Computed values

| crystal | system | theory | remark | most stable charge state for EF at the valence band maximum of monoclinic HfO2 [e] | stable charge with the Fermi level at the CBM of monoclinic HfO2 [e] |
|---|---|---|---|---|---|
| an O vacancy near the interface of monoclinic HfO2(001) on amorphous SiO2 | 2.5 Å into the monoclinic HfO2 from interface 1, at a site bonded to 4 Hf | TASK | one site in one model; shallow levels aren't counted | 2 | -2 |